Simulation summary

Q: What does PBEsol give for Y3LuO3S3 (Pm, #6)?
A: The average distance from Y to the nearest atom is 2.256 Å and the average distance from Lu to the nearest atom is 2.200 Å.